First-principles data

| Formula | Theory | Remark | Rate per path of hopping on the terrace (250 °C) [s⁻¹] | Rate per path of hopping on the terrace (400 °C) [s⁻¹] |
|---|---|---|---|---|
| lone Sn adatom at a square-microfaceted A step on Ru(0001) | transition-state theory on RPBE with PBEsol's prefactor | the same calculation in r2SCAN+rVV10 missed its lab check on barriers; only a scale, as the barrier is under 3 kT | 1.1e+11 | 1.9e+11 |